* tetragonal MgZrRh (space group P4/nmm): LDA formation energy -0.54 eV/atom